Calculated properties

Ti2N2ClF (space group P21/m) by r²SCAN+rVV10 → calculated least direct gap 0.92 eV